Simulation summary

Within MACE-MPA-0 (machine-learned potential), TaCoAl₂ [I4̄m2] is found to have an average volume per atom of 14.5 Å³ per atom.